First-principles data

GFN1-xTB (tight binding) gives Pt1 S5 Se3 W3 (P3m1) a volume per atom of 17.3 Å3/atom. PBEsol predicts that Cr1 N7 Ti5 Zr1 (I4mm) ([001], [100] shear strain component = +2.4%) has a N(E) within ~0.4 eV of E_F of 0.416 states/eV per atom, a spin polarization around the Fermi energy of 1.48 %, a largest local spin magnetic moment μ_spin of 1.880 μB, an energy relative to the unstrained structure of 2.450 meV/atom and a tangential stress of 3.385 GPa. PET-OMat-S (machine-learned potential) predicts that C3 Mo1 Si2 (P3m1) (biaxially strained by +1.5% in the (0001) plane) has an energy relative to the unstrained structure of 6.439 meV/atom and a direction-averaged in-plane stress σ_ip (positive for tension) of 5.543 GPa. PBE predicts that In1 N4 Sc2 Y1 (I4̄m2) ((110)-plane biaxial strain: +2.4%, cell clamped out of plane) has an average distance from each atom to its closest neighbor of 2.306 Å, a shortest Sc–neighbor distance in the first coordination shell of 2.262 Å and a longest Sc bond length in the first coordination shell of 2.371 Å. PBE gives I6 K1 Pb2 Tl1 (P4/mmm) (remark: doubtful: it includes the strain energy of another functional's geometry) a formation energy per atom of -0.83 eV per atom. PBE+D3(BJ) predicts that SbBr4 (Cmmm) (on the lattice of SbI4) has an average distance from each atom to its closest neighbor of 2.706 Å and an average distance from the Br site to its 2 nearest neighbors of 3.041 Å. revTPSS predicts that Ti2CS (P63/mmc) (at 2 GPa) has a N(E) within ~0.2 eV of E_F of 0.250 states/eV per atom. r2SCAN gives Cu1 O1 (P4₂/mmc) (fixed AgO cell) a N(E) within ~0.2 eV of E_F of 0.626 states/eV per atom and a Fermi-surface average of v_F of 2.701 10⁵ m/s. PBE predicts that C2 Nb1 Si1 (P6₃mc) (at a pressure of 12 GPa) has a volume change of -5.492 %. MACE-MPA-0 (machine-learned potential) predicts that ordered Hf₀.₂₅Ti₀.₂₅Zr₀.₅S₂ (C222) has a volume per atom of 23.0 Å3/atom. PBE+U predicts that Co3 Mn2 O8 (Cmce) has a volume per atom of 10.3 Å3/atom. PET-OMAD-S (machine-learned potential) gives HfZrSi2O8 (I-4m2) a volume per atom of 10.8 Å3/atom.